DFT results

Formula & System & Theory & Remark & Binding energy of F relative to an interstitial F 7.1 Å into the Si0.75Ge0.25, EF at the VBM of Si0.75Ge0.25 (positive = bound) [eV] & E_bind(F) w.r.t. F_i 7.1 Å into Si0.75Ge0.25, positive if bound, EF = E_midgap of Si0.75Ge0.25 [eV] & F trapping energy relative to the F interstitial 7.1 Å into Si0.75Ge0.25 (positive = bound), EF = EC of Si0.75Ge0.25 [eV] \\
\hline
a Ge dangling bond (backed by three Si) with added F near the interface of SiO2 on relaxed Si0.75Ge0.25(001) & 0.6 Å into the Si0.75Ge0.25 from interface 2 & HSE & one site in one model; the site was built around H, so may be tight; a lower structure may be missing; not checked against measurements & 1.41 & 1.92 & 1.38 \\